First-principles data

formula	symmetry	system	theory	remark	result
Co2Ni5SiGe3	P3m1	+1.8% [1-100]/[11-20] shear strain	MACE-MPA-0 (machine-learned potential)	-	strain energy 0.569 meV per atom; shear stress 0.824 GPa
Cr4NbTa11	Pm-3m	-2% uniaxial strain parallel to [111]	PET-OMat-S (machine-learned potential)	-	strain energy 1.511 meV per atom; uniaxial stress (tension positive) -1.562 GPa
VS	Pnma	-0.8% uniaxial strain along [100]	SevenNet-l3i5 (machine-learned potential)	-	strain energy 0.365 meV per atom; uniaxial stress (tension positive) -1.079 GPa
CuLuO2	R-3m	-1.6% uniaxial strain parallel to [1-100]	MACE-MPA-0 (machine-learned potential)	-	strain energy 1.823 meV per atom; uniaxial stress (tension positive) -2.456 GPa
In2Au4BiSb	Amm2	+0.8% uniaxial strain along [010]	r2SCAN meta-GGA	doubtful	strain energy 0.243 meV per atom
Cu5Pt4Co3	P3m1	-1.5% uniaxial strain parallel to [11-20]	PET-OMat-S (machine-learned potential)	-	strain energy 2.416 meV per atom; uniaxial stress (tension positive) -4.011 GPa
La2FeRhGe4	Amm2	+0.75% biaxial strain in the (010) plane	DFT (PBEsol)	-	strain energy 1.087 meV per atom; mean biaxial stress (tension positive) 1.327 GPa
Al4NiRh2	R-3m	(0001) plane strained biaxially by -4.5%	SevenNet-l3i5 (machine-learned potential)	-	strain energy 39.98 meV per atom; mean biaxial stress (tension positive) -9.900 GPa